Computed values

- cubic calcium fluoride, Au_i center: r²SCAN distance between Au and its nearest neighbor F in the +1 charge state 2.41 Å